Q: What does r²SCAN+rVV10 give for Hf0.5Zr0.5O2:Sc (Pca2₁, 6.25% cation-site substitution, 1.56% of O sites vacant for charge balance) ((001) film, +1% biaxial strain, one Hf15Zr15Sc2O63 SQS)?
A: The mean net Bader charge of Sc is 2.12 e, the mean net Bader charge of Hf is 2.73 e, the mean net Bader charge of Zr is 2.69 e and the mean net Bader charge of O is -1.36 e.

Task: estimate the r²SCAN+rVV10 result for P21/c ZrO2 with 6.25% of the cations replaced by Sc, charge-balanced by O vacancies at 1.56% site concentration (lattice-matched to the polar phase's (111) plane under -1% biaxial strain, own minimum-energy orientation, cation disorder from a single Zr30Sc2O63 SQS) (remark: the monoclinic phase is strongly distorted).
Answer: mean net Bader charge of Sc 2.12 e, mean net Bader charge of Zr 2.69 e and mean net Bader charge of O -1.35 e